First-principles data

* α-cristobalite SiO2(101) with 4.9 OCH3 per nm², recoil ejection of O(CH3) from the surface, 7.224 eV center-of-mass recoil of O(CH3) along the outward normal, with its O atom 1.83 Å below the highest atom and 1 O-Si bond to the substrate, cell area 1.63 nm², T = 0 K, one trajectory: r²SCAN molecular dynamics instantaneous restoring force experienced by the O(CH3) moiety at time 177.69 fs 0.03 eV/Å